r2SCAN+D3(BJ) run on trigonal Sc2CF2 (P-3m1, trigonal), sheet, layer count 4 finished: computed smallest direct gap = 1.700 eV
r2SCAN+SOC run on tetragonal Zr8C4O (P-4m2, tetragonal) finished: electronic density of states near the Fermi level (within about 0.4 eV) = 0.475 states/eV per atom
SG4 run on monoclinic YRh2PtB (yttrium rhodium platinum boride) (P2/m, monoclinic), Hf_Y, 1-in-6 replacement finished: electronic density of states near the Fermi level (within about 0.4 eV) = 0.332 states/eV per atom
vdW-DF run on V2W2CN3 (Fmm2) finished: electronic density of states near the Fermi level (within about 0.4 eV) = 0.309 states/eV per atom
DFT-r2SCAN run on tetragonal intermetallic Sr2PtPd3Ga4 (P-4m2, tetragonal) finished: electronic density of states near the Fermi level (within about 0.4 eV) = 0.478 states/eV per atom
HISS run on triclinic SrMoN3 (strontium molybdenum nitride) (P1, triclinic) finished: computed largest energy gap near the Fermi level = 1.812 eV, computed electronic gap between occupied and empty levels = 1.812 eV
DFT-PBEsol run on Y8Ge5S (I-4), Sb substituting for Ge (site 2 of 2), 1 in 10 finished: substitutional energy = -0.19 eV
DFT-r2SCAN run on PdSn4 (P4/nbm), (100) surface, 12.9 Å film finished: workfunction = 4.31 eV
HSEsol run on NiO2, S substituting for O in a sheet, 1 in 24 finished: computed largest energy gap near the Fermi level = 2.758 eV, computed electronic gap between occupied and empty levels = 2.758 eV
r2SCAN+rVV10+SOC run on HfSn2Pt2S10 (P3m1), Ga substituting for Sn (site 1 of 2), 1 in 6 finished: substitutional energy = 0.54 eV
DFT-PBEsol run on hexagonal intermetallic RhNi3(0001) surface (P63/mmc, hexagonal), 4.1 Å thick film finished: computed bandgap energy = 0.00 eV
evGW@r2SCAN run on LiTl2GaF6 (P-3m1) finished: computed largest energy gap near the Fermi level = 8.860 eV, computed electronic gap between occupied and empty levels = 8.860 eV
r2SCAN0 run on orthorhombic Sc4In3N7 (scandium indium nitride) (Imm2, orthorhombic), neutral In_Sc (site 2 of 4), 28 atoms/cell finished: computed largest energy gap near the Fermi level = 3.353 eV, computed electronic gap between occupied and empty levels = 3.353 eV
rev-vdW-DF2 run on rhombohedral intermetallic SrAg2Zn(11-20) surface (R3m, rhombohedral), 6.8 Å thick film (remark: doubtful: the cells may differ in a second way, such as a distortion that only some of them made, so their differences needn't come from the stated change) finished: workfunction = 3.21 eV
PBEsol+DMFT run on rhombohedral intermetallic CoPt2Cu (R3m, rhombohedral) finished: maximum PM-phase persistent d-shell moment = 1.767 μ_B, largest equal-time local magnetic moment of any d shell = 1.950 μ_B
DFT-HSE06 run on trigonal Ti6Bi2N (titanium bismuth nitride) (P-3m1, trigonal), (0001) surface, 14.4 Å thick film finished: workfunction = 3.96 eV
PET-MAD-S 1.6 (machine-learned potential) run on SrMg2ScAu4 (R-3m), neutral Sr vacancy, 32-atom cell, from the pure elements finished: ΔE_f = 3.36 eV
DFT-r2SCAN run on hexagonal intermetallic Sc2Co3Al(10-10) surface (P63/mmc, hexagonal), 13.0 Å thick film (remark: doubtful: the reference from which the result counts may be unsound) finished: surface formation energy = 1.73 J/m²
DFT-PBEsol run on AlBP2 (Pmn21), (100) surface, 12.1 Å film finished: electron affinity (EA) = 4.03 eV
r2SCAN+rVV10 run on monoclinic intermetallic Y3Ag2Al7 (C2/m, monoclinic), Zn_Al (6-fold site), 1-in-21 replacement (remark: doubtful: it includes the strain energy of another functional's geometry) finished: substitutional energy = 0.25 eV
DFT-PBEsol run on tetragonal intermetallic Ru2CoNi2Al5 (P4/mmm, tetragonal) finished: bulk modulus K = 191 GPa
DFT-r2SCAN run on tetragonal YPd2Si2 (yttrium palladium silicide) (I4/mmm, tetragonal), Pt_Pd, 25% Pt doping finished: electronic density of states near the Fermi level (within about 0.4 eV) = 0.470 states/eV per atom
DFT (LDA) run on VCr (Fd-3m), (111) surface, 13.3 Å film finished: computed bandgap energy = 0.00 eV
DFT-r2SCAN run on tetragonal intermetallic Zr5Fe4Rh(101) surface (P4/mmm, tetragonal), 9.3 Å thick film (remark: doubtful: it includes the strain energy of another functional's geometry) finished: surface formation energy = 2.17 J/m²
SevenNet-l3i5 (machine-learned potential) run on triclinic CuSc2S2Te2O14 (P-1, triclinic) finished: volume per atom = 13.7 A^3/atom
DFT-HSE06 run on monoclinic Si2CGe(100) surface (C2, monoclinic), 6.9 Å thick film finished: electron affinity (EA) = 4.33 eV
r2SCAN+SOC run on hexagonal CsZnAs (cesium zinc arsenide) (P-6m2, hexagonal), (11-20) surface, 10.6 Å thick film finished: surface formation energy = 0.33 J/m²
HSE06+D3 run on triclinic GaS2 (gallium sulfide) (P-1, triclinic), sheet, layer count 3 finished: conduction-band effective mass = 0.35 m₀
HSEsol run on trigonal CdCo2F6 (cadmium cobalt fluoride) (P-31m, trigonal) (remark: doubtful) finished: directionally averaged hole effective mass (harmonic mean) = 8.887 m₀
PBE0 run on Ca6SnSiO2 (I4/mmm) finished: computed bandgap energy = 0.90 eV
r2SCAN+D3(BJ)-ATM run on ZnN6 (C2), neutral N vacancy (site 8 of 8), 42-atom cell (remark: doubtful) finished: computed largest energy gap near the Fermi level = 1.528 eV
DFT (LDA) run on IrAlO4 (Cmmm), (100) surface, 12.4 Å film finished: workfunction = 7.55 eV